DFT results

Compound; Case; Method; Remark; Si-H bond length (charge state 0) [Å]; Harmonic Si-H stretch wavenumber (charge state 0) [cm-1]; Anharmonic Si-H stretch wavenumber (charge state 0) [cm-1]; Harmonic Si-D stretch wavenumber (charge state 0) [cm-1]; Anharmonic Si-D stretch wavenumber (charge state 0) [cm-1]
Si dangling bond (backed by two Si and one O) with added H near the interface of HfO2/nitrided SiO2 on Si(001); 0.4 Å into the Si from interface 1, the upper (001) face of Si against SiO2; DFT-r2SCAN; "one site in one model; this method missed its lab check"; 1.480; 2232; 2169; 1606; 1573
a Si dangling bond (backed by three C) with added H near the interface of SiO2 on the polar faces of 4H-SiC (model 2); 0.8 Å into the 4H-SiC from interface 1, the Si face, (0001), of 4H-SiC against SiO2; DFT-r2SCAN; "one site in one model; this method missed its lab check"; 1.467; 2335; 2278; 1680; 1650
P occupying a lattice site of Si with additional H near the interface between a film of SiO2 and its Si(001) substrate; 3.7 Å into the Si from interface 1; DFT-r2SCAN; "one site in one model; this method missed its lab check"; 1.479; 2183; 2097; 1571; 1526
N on Si's site with added H near the interface of HfO2/SiO2 on Si0.75Ge0.25(001) strained to Si; 2.7 Å into the Si0.75Ge0.25 from interface 1, the upper (001) face of Si0.75Ge0.25 against SiO2; DFT-r2SCAN; "one site in one model; this method missed its lab check"; 1.478; 2240; 2157; 1612; 1569